DFT results

NbN (P-6m2), Co migration by the vacancy mechanism, on N's site, paired with a vacancy of N, rich limits set by the pure elements or spontaneous vacancies, ignoring other compounds | RPBE on r²SCAN geometries (remark: the same calculation in r2SCAN missed its lab check; a lower path may be missing; diffusion in real samples may be far faster) | Nb-rich activation energy for diffusion via equilibrium vacancies: 3.53 eV | N-rich activation energy for diffusion via equilibrium vacancies: 5.44 eV
RuAl (Pm-3m), Fe migration by the vacancy mechanism, on Ru's site, paired with a vacancy of Ru, rich limits set by the pure elements or spontaneous vacancies, ignoring other compounds | PBEsol on r²SCAN geometries (remark: the same calculation in r2SCAN missed its lab check; an upper bound; diffusion in real samples may be far faster) | Ru-rich activation energy for diffusion via equilibrium vacancies: 4.06 eV | Al-rich activation energy for diffusion via equilibrium vacancies: 2.81 eV
pentatitanium trisilicide (Ti5Si3) (P63/mcm, no. 193), Sn diffusion by exchange with a vacancy, on Ti's site, paired with a vacancy of Ti, rich limits set by the pure elements or spontaneous vacancies, ignoring other compounds | optB86b-vdW on r²SCAN geometries (remark: the same calculation in r2SCAN missed its lab check; an upper bound; diffusion in real samples may be far faster) | Ti-rich activation energy for diffusion via equilibrium vacancies: 5.00 eV | Si-rich activation energy for diffusion via equilibrium vacancies: 3.76 eV
TiN (Fm-3m), Co migration by the vacancy mechanism, on N's site, paired with a vacancy of N, rich limits set by the pure elements or spontaneous vacancies, ignoring other compounds | PBEsol on r²SCAN geometries (remark: the same calculation in r2SCAN missed its lab check; diffusion in real samples may be far faster) | Ti-rich activation energy for diffusion via equilibrium vacancies: 2.51 eV | N-rich activation energy for diffusion via equilibrium vacancies: 5.05 eV
scandium trialuminide (Al3Sc) (Pm-3m, no. 221), Ru diffusion by exchange with a vacancy, on Al's site, paired with a vacancy of Al, rich limits set by the pure elements or spontaneous vacancies, ignoring other compounds | PBEsol on r²SCAN geometries (remark: the same calculation in r2SCAN missed its lab check; diffusion in real samples may be far faster) | Al-rich activation energy for diffusion via equilibrium vacancies: 3.60 eV | Sc-rich activation energy for diffusion via equilibrium vacancies: 2.97 eV
Ti2AlC (P63/mmc, no. 194), Si diffusion by exchange with a vacancy, on Al's site, paired with a vacancy of Al | r²SCAN (remark: this method missed its lab check; diffusion in real samples may be far faster) | activation energy of diffusion with equilibrium vacancies, referenced to bulk Al: 3.84 eV
dititanium nitride (Ti2N) (P42/mnm, no. 136), W diffusion by exchange with a vacancy, on Ti's site, paired with a vacancy of Ti, rich limits set by the pure elements or spontaneous vacancies, ignoring other compounds | RPBE on r²SCAN geometries (remark: the same calculation in r2SCAN missed its lab check; diffusion in real samples may be far faster) | Ti-rich activation energy for diffusion via equilibrium vacancies: 6.64 eV | N-rich activation energy for diffusion via equilibrium vacancies: 4.86 eV
zirconium nitride (ZrN) (Fm-3m, no. 225), Zr vacancy diffusion, self-diffusion, rich limits set by the pure elements or spontaneous vacancies, ignoring other compounds | PBEsol on r²SCAN geometries (remark: the same calculation in r2SCAN missed its lab check; diffusion in real samples may be far faster) | Zr-rich activation energy for diffusion via equilibrium vacancies: 7.58 eV | N-rich activation energy for diffusion via equilibrium vacancies: 4.61 eV
copper dialuminide (CuAl2) (I4/mcm, no. 140), Si diffusion by exchange with a vacancy, on Al's site, paired with a vacancy of Al, rich limits set by the pure elements or spontaneous vacancies, ignoring other compounds | RPBE on r²SCAN geometries (remark: the same calculation in r2SCAN missed its lab check; an upper bound; diffusion in real samples may be far faster) | Cu-rich activation energy for diffusion via equilibrium vacancies: 1.71 eV | Al-rich activation energy for diffusion via equilibrium vacancies: 1.94 eV
molybdenum monocarbide (MoC) (P-6m2, no. 187), Al diffusion by exchange with a vacancy, on C's site, paired with a vacancy of C, rich limits set by the pure elements or spontaneous vacancies, ignoring other compounds | optB86b-vdW on r²SCAN geometries (remark: the same calculation in r2SCAN missed its lab check; an upper bound; diffusion in real samples may be far faster) | Mo-rich activation energy for diffusion via equilibrium vacancies: 3.60 eV | C-rich activation energy for diffusion via equilibrium vacancies: 4.05 eV
Nb4N3 (I4/mmm, no. 139), Co diffusion by exchange with a vacancy, on Nb's site, paired with a vacancy of Nb, rich limits set by the pure elements or spontaneous vacancies, ignoring other compounds | r²SCAN (remark: this method missed its lab check; a lower path may be missing; diffusion in real samples may be far faster) | Nb-rich activation energy for diffusion via equilibrium vacancies: 4.95 eV | N-rich activation energy for diffusion via equilibrium vacancies: 3.32 eV
nickel monosilicide (NiSi) (Pnma, no. 62), Fe diffusion by exchange with a vacancy, on Ni's site, paired with a vacancy of Ni, axes b < a < c, rich limits set by the pure elements or spontaneous vacancies, ignoring other compounds | RPBE on r²SCAN geometries (remark: the same calculation in r2SCAN missed its lab check; an upper bound; diffusion in real samples may be far faster) | Ni-rich activation energy for diffusion via equilibrium vacancies: 4.28 eV | Si-rich activation energy for diffusion via equilibrium vacancies: 3.35 eV